Computed values

When a neutral sulfur-on-gallium antisite (next to 1 Ga, 2 S and 1 Se) in a sheet of Ga2SSe (32-atom cell) is calculated with PBEsol (remark: doubtful), the ionization energy is 5.65 eV. When a sheet of PoBiBr in P3m1 (1 layer) is calculated with HSE06+D3(BJ) (remark: doubtful), the ionization energy is 5.69 eV. We ran HSE06 on Cs2S4SrZn2(010) in C2/m (6.1 Å film) and found that its ionization energy is 4.07 eV. When a sheet of SnO in Pca21 (1 layer) is calculated with HISS, the ionization energy is 6.24 eV. In the lab, SnO (P4/nmm) shows an ionisation energy of 4.65 eV (film, p-type, measured in air, photoelectron spectroscopy in air). We ran HSE06 on Mo2N3(010) in Cm (8.5 Å film) and found that its ionization energy is 4.44 eV. When AsIn3P2(010) in Cc (6.3 Å film) is calculated with PBEsol, the ionization energy is 5.12 eV. We ran HSEsol on CuF6Ni(11-20) in R-3 (4.9 Å film) (remark: doubtful: this k-mesh is coarse for a metal) and found that its ionization energy is 11.23 eV. We ran PBEsol on the (010) surface of La2YScO6 in P21/c (5.9 Å film) and found that its ionization energy is 5.31 eV.